Computed values

According to DFT-r2SCAN, Ba2 Mo1 O6 Ta1 (P-6m2, no. 187) has a net moment of 0.00 μB/atom. According to DFT-HSE06, F3 Hf1 O1 Rb1 (P-3m1, no. 164) has a net moment of 0.00 μB/atom. At the DFT-PBE level, Ge1 I1 Ir1 (Pca21, no. 29) shows a volume of 21.6 Å³/atom. According to DFT-PBE, Tb2NH3 (Pn-3m) has an energy of formation of -0.79 eV/atom. According to DFT-r2SCAN, ZrNi2Zn3 (P6/mmm) has an energy of formation of -0.29 eV/atom. At the r²SCAN+rVV10 level, Ni2 Y6 Zn1 (Immm, no. 71) (non-spin-polarized) shows an energy of formation of -0.26 eV/atom. At the HSEsol level, Zr4I5Br3 (Cm) shows a net moment of 0.00 μB/atom. At the r²SCAN+D3 level, C3 I2 O3 Os1 (C2/m, no. 12) shows a lattice energy of 136.4 kJ/mol. According to DFT-r2SCAN, LiAu3As2 (Cm) (no spin) has a volume of 23.1 Å³/atom. At the DFT-r2SCAN level, Sc3RhSi3 (C2/m) shows a density of 4.40 g/cm³, an energy above competing phases of 18 meV/atom, a cohesive energy of 5.50 eV/atom and a states at Fermi level of 0.48 per eV per atom. At the r²SCAN+rVV10 level, Ag3Au5S4 (P1) shows a volume of 20.7 Å³/atom. According to DFT-r2SCAN, Pb1 Se3 Tl4 (I4/mcm, no. 140) has a volume of 29.1 Å³/atom.